Electrons in rhombohedral LaOF (R-3m) was studied in r²SCAN + SOC, where its Seebeck coefficient at 900 K and a carrier concentration of 1e+18 cm⁻³ equals -768 uV/K, its Seebeck coefficient at 900 K and a carrier concentration of 1e+19 cm⁻³ equals -570 uV/K, its Seebeck coefficient at 900 K and a carrier concentration of 1e+20 cm⁻³ equals -371 uV/K and its Seebeck coefficient at 900 K and a carrier concentration of 1e+21 cm⁻³ equals -174 uV/K.